Simulation summary

Within PET-OMAD-S (machine-learned potential), La2 P1 Se1 [No. 166] is found to have a K$_0$ of 68 GPa. Ba1 Eu4 Na1 [No. 123] was studied in DFT (PBEsol), where its K$_0$ equals 13 GPa. Bi2 Ca1 Li2 Sr1 [No. 164] was studied in DFT (PBEsol), where its K$_0$ equals 34 GPa. Ag1 In1 La1 Sr1 [No. 99] was studied in HSE06 hybrid DFT, where its K$_0$ equals 36 GPa. Within DFT (PBEsol), In2GaP2Bi [Cm] is found to have a K$_0$ of 56 GPa. Within DFT (PBEsol), Cu2 Ga1 O4 Sc1 [No. 187] (2 + 2 superlattice) is found to have a K$_0$ of 154 GPa. Within rigid-ion Morse (force field), ZrGe2O6 [Cm] (remark: doubtful) is found to have a K$_0$ of 222 GPa. Within DFT (PBEsol), Cd4 Hg1 S1 Se1 Te3 [No. 8] is found to have a K$_0$ of 46 GPa. Cr4 Nb2 W3 [No. 164] was studied in SevenNet-0 (machine-learned potential), where its K$_0$ equals 265 GPa. Within SevenNet-0 (machine-learned potential), Nb2Ni [I4/mcm] is found to have a K$_0$ of 205 GPa. Within DFT (PBEsol), N4 Na2 Ti1 W1 [No. 82] is found to have a K$_0$ of 71 GPa. Within SevenNet-l3i5 (machine-learned potential), Co4 Ni1 Sc5 [No. 123] is found to have a K$_0$ of 117 GPa. H6 Na1 Os1 Y1 [No. 216] was studied in HSE06 hybrid DFT, where its K$_0$ equals 74 GPa. Within DFT (PBEsol), Cl1 Cs2 F3 K1 Rb1 [No. 6] is found to have a K$_0$ of 12 GPa. Within DFT (PBEsol), In1 Mg2 N4 P1 [No. 31] is found to have a K$_0$ of 151 GPa. Within DFT (PBEsol), Zn2GeSiP4 [I-4] is found to have a K$_0$ of 88 GPa. Within SevenNet-0 (machine-learned potential), Hg1 Mg3 Se4 [No. 65] is found to have a K$_0$ of 61 GPa. Nb2 Ta1 W3 [No. 35] was studied in PET-MAD-S 1.6 (machine-learned potential), where its K$_0$ equals 163 GPa. Within DFT (PBEsol), C2 Si1 V3 [No. 194] is found to have a K$_0$ of 240 GPa. Within DFT (PBEsol), Ba4 Ca1 S5 [No. 166] is found to have a K$_0$ of 49 GPa. Within HSEsol, C5 Si2 Ta2 Ti1 [No. 156] is found to have a K$_0$ of 220 GPa. Ti2Pt2GeSi [R3m] was studied in DFT (PBEsol), where its K$_0$ equals 173 GPa. Within DFT (PBEsol), Ba1 F5 Lu1 [No. 123] is found to have a K$_0$ of 97 GPa. Ge1 In2 S1 Te2 [No. 156] was studied in PET-OMat-S (machine-learned potential), where its K$_0$ equals 36 GPa.